First-principles data

Formula & Symmetry & Functional & Remark & Net magnetic moment [μB per atom] \\
\hline
TiPt3 & C2/m & r2SCAN & - & 0.0 \\
PtZn & Pm-3m & r2SCAN & - & 0.0 \\
PdCuPb & P63/mmc & r2SCAN+rVV10 & - & 0.0 \\
Ba3Ag4S5 & P63/mmc & r2SCAN+rVV10 & - & 0.0 \\
Ru2Os10B15 & Cmcm & r2SCAN & - & 0.0 \\
full-Heusler ScPd2Pb & - & r2SCAN+rVV10 & - & 0.0 \\
DyFe2Si2 & I4/mmm & r2SCAN & 4f moments left out & 1.0 \\
stannic sulfide & P42/nmc & r2SCAN+rVV10 & - & 0.0 \\
vanadium(II) sulfide & Pmmn & r2SCAN+rVV10 & - & 0.0 \\
LiBeN & R-3m & r2SCAN & - & 0.0 \\
LaAgSi & P-6m2 & r2SCAN & - & 0.0 \\
CuNbO3 & C2/m & r2SCAN & - & 0.0 \\